MgY<sub>2</sub>S<sub>4</sub> (Cmc2<sub>1</sub>), Y<sub>Mg</sub><sup>×</sup>, 28-atom cell, from the pure elements; r2SCAN (remark: doubtful: it includes the strain energy of another functional's geometry); formation energy E<sub>f</sub>: -1.2 eV
Mn<sub>3</sub>GeC (I4/mcm); PBEsol (remark: doubtful); formation energy per atom: -0.2 eV per atom
2H-TaS<sub>2</sub> (P6<sub>3</sub>/mmc), P<sub>S</sub>, 1 in 16; rVV10 (remark: doubtful: the cells may differ in a second way, such as a distortion that only some of them made, so their differences needn't come from the stated change); substitution energy E<sub>sub</sub>: 2.0 eV
Mg<sub>5</sub>Ga<sub>4</sub>Al<sub>4</sub> (I4/m); HSE06; density of states within about 0.4 eV of the Fermi energy: 0.312 states/eV per atom
Nb2CuC (P63/mmc); OFR2; density of states within about 0.4 eV of the Fermi energy: 0.664 states/eV per atom
BaSi<sub>2</sub> (P6/mmm), Ba<sub>i</sub><sup>×</sup>, 36-atom cell; HSE06; density of states within about 0.4 eV of the Fermi energy: 0.408 states/eV per atom
MgZr6Sn (P-6m2); PBEsol; density of states within about 0.4 eV of the Fermi energy: 0.901 states/eV per atom; G<sub>Hill</sub>: 44.82 GPa; VRH-averaged elastic modulus E: 116.8 GPa; elastic tensor component C<sub>11</sub>: 158.8 GPa; elastic tensor component C<sub>12</sub>: 73.93 GPa; elastic tensor component C<sub>13</sub>: 59.79 GPa
WN (P63mc), In substituting for W (site 2 of 2), 1 in 16; PET-OMAD-S (machine-learned potential); substitution energy E<sub>sub</sub>: 3.3 eV